{"compound": "F⁻ production by DEA to gas-phase InFBr2 with InBr2 as the neutral fragment", "method": "ωB97M-V//ωB97X-D3(BJ)", "remark": "not checked against measurements", "reaction threshold energy from thermochemistry at 0 K [eV]": 1.14}
{"compound": "electron-impact cracking of CHClI gas to CHCl⁺ + I + 2e⁻", "method": "CCSD(T)//ωB97X-D3(BJ)", "remark": "not checked against measurements", "reaction threshold energy from thermochemistry at 0 K [eV]": 11.44}
{"compound": "capture of a free electron by vapor-phase ScCl3(OH2) with dissociation to ScCl3⁻ + H2O", "method": "ωB97M-V//ωB97X-D3(BJ)", "remark": "not checked against measurements", "reaction threshold energy from thermochemistry at 0 K [eV]": -0.69}
{"compound": "gas-phase dissociative electron attachment e⁻ + ReO2(NMe2) → ReO2⁻ + NMe2", "method": "PBE0-D3(BJ)//ωB97X-D3(BJ)", "remark": "not checked against measurements", "reaction threshold energy from thermochemistry at 0 K [eV]": 1.96}